1. B1 HfC, (001) in-plane biaxial strain of +2%: PBEsol (remark: without LO-TO splitting) highest optical phonon frequency at Γ 478 cm-1
2. TiSnS4 (titanium tin sulfide) [P-3m1, no. 164], (0001) in-plane biaxial strain of +1.6%: PET-MAD-S 1.6+D3(BJ) (machine-learned potential) volume per atom 21.5 A^3/atom
3. GaAlO3 (gallium aluminum oxide) [R3m, no. 160], lattice fixed to that of InAlO3: PBE lowest optical-branch frequency at the BZ center (negative for an imaginary mode) 114.5 cm-1
4. TaMoS4 (tantalum molybdenum sulfide), ultrathin sheet, uniaxially strained in-plane by +1%, normal to a shortest lattice vector: PBEsol work function φ 5.99 eV
5. LaVCuGe (lanthanum vanadium copper germanide) [Pnma, no. 62]: PBE maximum atom-resolved spin moment 2.230 μB
6. Sr2Cu2SiGe [Pmm2, no. 25], (001) in-plane biaxial strain of -2%: PBEsol volume per atom 22.0 A^3/atom
7. Mo2GeSi3 [Aem2]: r2SCAN density of electronic states g(E) within roughly 0.4 eV on either side of the Fermi level 0.104 states/eV per atom
8. GeSbSe [Pnna, no. 52], (001) in-plane biaxial strain of +1.5%: PET-OMAD-S+D3(BJ) (machine-learned potential) strain energy per atom 2.084 meV per atom, average in-plane stress (tensile positive) 0.774 GPa